First-principles data

formula & symmetry & system & functional & remark & result \\
\hline
InGaBP3 & Cm & neutral In vacancy, 36-atom cell, from the pure elements & LDA & doubtful: it includes the strain energy of another functional's geometry & E$_{form}$ 3.12 eV \\
As$_2$OS$_2$ & P1, #1 & neutral vacant As site (site 4 of 4), supercell size: 30 atoms & r2SCAN+rVV10 & - & total spin moment per cell 1 μ_B; maximum local spin moment 0.136 μ_B \\
SrIn$_2$SnO$_6$ & R$\bar{3}$, #148 & (11$\bar{2}$0) surface, film thickness 11.1 Å & HSE06 & - & surface energy per unit area 1.05 J/m² \\
Ba$_2$Y$_2$Ge$_2$O & I4/mmm, #139 & O-site N, sublattice concentration 1/5 & r2SCAN & - & lattice parameter a 4.717 Å; c lattice constant 17.42 Å; average nearest-neighbor distance at the 4-coordinate dopant site 2.328 Å; relative change in mean atomic volume 0.330 % \\
SrLaAgSTe$_2$ & Cmcm, #63 & - & PBEsol & without LO-TO splitting & highest-frequency Γ mode without LO–TO splitting 241 1/cm \\
FePt$_3$Ga & C2/c, #15 & (100) surface, film thickness 6.5 Å & HISS & - & electronic DOS in a window of about ±0.2 eV centered on the Fermi energy 0.280 states/eV per atom; maximum local spin moment 3.686 μ_B \\
RhPtPd$_4$ & - & film with its surfaces parallel to the (001) planes, thickness ≈ 13 Å, indices referred to the ordered cell, Ag substituted for the outermost Pd & PBEsol & - & spin polarisation near the Fermi level -3.82 % \\
InSbSe$_3$ & - & In-site Pb in a sheet, sublattice concentration 1/4 & LDA & doubtful: it includes the strain energy of another functional's geometry & substitutional energy 0.68 eV \\
LiZrRhPb & F$\bar{4}$3m, #216 & - & r2SCAN+SOC & - & ΔE$_f$ -0.61 eV/atom \\
TaPd$_3$ & P6$_3$/mmc, #194 & (10$\bar{1}$0) surface, film thickness 14.2 Å & HSE03 & - & work function φ 4.76 eV \\
MgYPd & - & (001) film, about 13 Å thick (on the ordered crystal's own axes), with La for the outermost Y & HSE06 & - & electronic DOS in a window of about ±0.2 eV centered on the Fermi energy 0.612 states/eV per atom \\
ZrTiPdIn & P4mm, #99 & (110) surface, film thickness 6.4 Å & PBEsol & - & work function φ 4.10 eV \\
CoAl$_2$TeO$_8$ & Cmmm, #65 & neutral Co-on-Al antisite defect, 24-atom supercell, referenced to the pure elements & MS0 & doubtful: it includes the strain energy of another functional's geometry & E$_{form}$ 4.23 eV \\
CaPt$_2$AlGe & P4/nmm, #129 & neutral Ge-on-Al antisite defect, 30-atom supercell, referenced to the pure elements & HSE06 & doubtful: it includes the strain energy of another functional's geometry & E$_{form}$ 0.64 eV \\
InSiTeS2 & - & sheet & PBEsol & - & m$_e$* 0.48 m_e \\
MgPd2Cu & P4/mmm & neutral Pd vacancy, 32-atom cell, from the pure elements & r2SCAN & - & E$_{form}$ 1.54 eV \\
monoclinic BaIrO3 & C2/m & - & r2SCAN & - & electronic DOS in a window of about ±0.4 eV centered on the Fermi energy 0.380 states/eV per atom; spin polarisation near the Fermi level -33.67 %; maximum local spin moment 0.683 μ_B \\
In$_3$SbTe$_2$ & Immm, #71 & (100) surface, film thickness 6.5 Å & PBEsol & - & work function φ 4.33 eV \\
LiBaGaP2 & C2/m & (001) surface, 8.3 Å film & HSE06 & - & calculated bandgap 1.41 eV \\
SrPb4Se4S & Immm & - & BEEF-vdW & - & ΔE$_f$ -0.92 eV/atom \\
LiCd$_2$InTe$_4$ & I$\bar{4}$2m, #121 & In-site Si, sublattice concentration 1/4 & PBEsol+D3 & doubtful & substitutional energy 1.67 eV \\
Ti2Ni12AlGa & I4/mmm & - & HSE06 & - & ΔE$_f$ -0.39 eV/atom \\
RuIr & I4$_1$/amd, #141 & Ir-site Au, sublattice concentration 1/16 & LDA & - & electronic DOS in a window of about ±0.4 eV centered on the Fermi energy 0.993 states/eV per atom \\
RuPtZnAl & F-43m & (110) surface, 4.2 Å film & r2SCAN & - & electronic DOS in a window of about ±0.2 eV centered on the Fermi energy 0.885 states/eV per atom \\